DFT results

According to optB88-vdW, La2O2Se (No. 164) (under 0.5 GPa) has a calculated smallest direct gap of 2.750 eV. According to rMS-RPBEl, gamma-GeTe (Pnma) (remark: doubtful: a label or description may not fit the structure that was computed) has a calculated smallest direct gap of 0.436 eV. At the r²SCAN+D3(BJ) level, Mg2CdZnTe4 (No. 38) shows a calculated smallest direct gap of 1.953 eV. According to DD-RSH-CAM, BeZn5Se6 (No. 156) has a calculated smallest direct gap of 3.284 eV. At the DFT (PBEsol) level, KLaSe2 (No. 166) (cell parameters taken from KSmSe2) shows a calculated smallest direct gap of 2.293 eV. At the HSEsol level, MgZn3S2Se2 (No. 156) shows a calculated smallest direct gap of 2.614 eV. According to HISS, Sn2PbGeSe2Te2 (No. 6) (biaxially strained by +0.8% in the (001) plane) has a calculated smallest direct gap of 0.827 eV. At the DD-PBE0 level, AlB3N4 (No. 6) shows a calculated smallest direct gap of 5.130 eV. At the MS0 level, Ta2RuNiSn2 (No. 122) shows a calculated smallest direct gap of 0.672 eV. According to HSE06 hybrid DFT, BaSiO3 (No. 166) (ε_[1-100] = -1.5%, uniaxial) has a calculated smallest direct gap of 5.710 eV. According to HSE12s, InPO4 (No. 20) has a calculated smallest direct gap of 5.551 eV. At the DD-RSH-CAM level, FeP4 (C2221) shows a calculated smallest direct gap of 1.777 eV. Measurements on FeP4 (monoclinic, P21/c) find a band gap of 0.32 eV (300 K, thermal gap, twice the resistivity activation energy, resistivity vs temperature).